DFT results

When the (110) surface plane of TaSb$_{3}$O$_{7}$ (No. 20) is calculated with DFT (r2SCAN) (remark: perhaps lowered by a distortion), the surface energy γ is 0.1 J m⁻².
When carbon (No. 166) is calculated with r²SCAN+D4, the elongation of the equilibrium crystal shape is 1, the flatness of the equilibrium crystal shape is 28.00, the Wulff area fraction of the main facet family is 94 %, the area-averaged γ of the equilibrium crystal shape (ECS) is 0.41 J m⁻² and the sphericity Ψ of the equilibrium particle shape is 0.24. In experiments on C (graphite, P63/mmc), the mean surface energy is 0.11 J/m² (powder).